Compound	Case	Theory	Remark	D_0 [eV]
the gas-phase dissociation n-Si4H10 → SiH3SiHSiH2SiH3 + H	parent molecule: tetrasilane	ωB97M-V//ωB97X-D3(BJ)	not checked against measurements	3.66
gas-phase TiClI fragmenting into TiI and atomic chlorine	-	PBE0-D3(BJ)//ωB97X-D3(BJ)	not checked against measurements	4.93
gas-phase dissociation Si(OMe)3(OtBu) → Si(OMe)3 + OtBu	-	B2GP-PLYP-D3(BJ)//ωB97X-D3(BJ)	not checked against measurements	5.44
the gas-phase dissociation MoCl4(NCMe)2 → MoCl3(NCMe)2 + Cl	NCMe: acetonitrile	B2GP-PLYP-D3(BJ)//ωB97X-D3(BJ)	not checked against measurements	2.96
gas-phase dissociation Ni(dmap) → Ni + dmap	dmap: 1-dimethylamino-2-propoxo	B2GP-PLYP-D3(BJ)//ωB97X-D3(BJ)	not checked against measurements; the double hybrid and the other functionals disagree; spin-contaminated; an electronic state is unsure	2.79
the gas-phase dissociation SnH2(NCMe) → SnH(NCMe) + H	NCMe: acetonitrile	PBE0-D3(BJ)//ωB97X-D3(BJ)	not checked against measurements	2.58
the gas-phase dissociation In(NEtMe)2 → In(NEtMe) + NEtMe	-	PBE0-D3(BJ)//ωB97X-D3(BJ)	not checked against measurements	0.61
the gas-phase dissociation WBr → W + Br	-	ωB97M-V//ωB97X-D3(BJ)	not checked against measurements; a ground state's spin is unsure	3.59
gas-phase MnOCl fragmenting into MnO and atomic chlorine	-	PBE0-D3(BJ)//ωB97X-D3(BJ)	not checked against measurements	3.72
gas-phase dissociation AlMe(OMe)2 → Al(OMe)2 + CH3	-	CCSD(T)//ωB97X-D3(BJ)	not checked against measurements	3.60
the gas-phase dissociation BCl2Br → BClBr + Cl	-	ωB97M-V//ωB97X-D3(BJ)	not checked against measurements	5.14
gas-phase dissociation AgMe → Ag + CH3	-	CCSD(T)//ωB97X-D3(BJ)	not checked against measurements	1.85
gas-phase dissociation AlMe3(NMe3) → AlMe2(NMe3) + CH3	-	ωB97M-V//ωB97X-D3(BJ)	not checked against measurements	3.85
gas-phase dissociation SbCl2(OEt) → SbCl2 + OEt	-	r2SCAN-D4//ωB97X-D3(BJ)	not checked against measurements; a structure keeps a stray imaginary mode	2.92
gas-phase TaCl₂(OH) fragmenting into TaCl(OH) and atomic chlorine	-	PBE0-D3(BJ)//ωB97X-D3(BJ)	not checked against measurements; a ground state's spin is unsure	4.82
gas-phase MoSCl₃ fragmenting into MoCl₃ and atomic sulfur	-	CCSD(T)//ωB97X-D3(BJ)	not checked against measurements; some of this molecule's thresholds have a large triples correction	4.11
the gas-phase dissociation SiCl2(OH) → SiCl(OH) + Cl	-	ωB97M-V//ωB97X-D3(BJ)	not checked against measurements	2.57
dissociation of gaseous Co(CO)₃ into Co(CO)₂ and CO	-	r2SCAN-D4//ωB97X-D3(BJ)	not checked against measurements; the double hybrid and the other functionals disagree	1.74
gas-phase RhCl₂(NH₂) fragmenting into RhCl(NH₂) and atomic chlorine	-	PBE0-D3(BJ)//ωB97X-D3(BJ)	not checked against measurements; a ground state's spin is unsure	2.88
gas-phase dissociation InH(NEt2) → In(NEt2) + H	-	B2GP-PLYP-D3(BJ)//ωB97X-D3(BJ)	not checked against measurements	0.88
the gas-phase dissociation HfCl2(NH3) → HfCl(NH3) + Cl	-	r2SCAN-D4//ωB97X-D3(BJ)	not checked against measurements	5.15
gas-phase dissociation Ir(thd)(CO)2 → Ir(thd)(CO) + CO	thd: 2,2,6,6-tetramethyl-3,5-heptanedionato	r2SCAN-D4//ωB97X-D3(BJ)	not checked against measurements	3.22
gas-phase TaFCl₃ fragmenting into TaFCl₂ and atomic chlorine	-	r2SCAN-D4//ωB97X-D3(BJ)	not checked against measurements; a ground state's spin is unsure	4.39
the gas-phase dissociation BMe(OH)2 → BMe(OH) + OH	-	r2SCAN-D4//ωB97X-D3(BJ)	not checked against measurements	6.06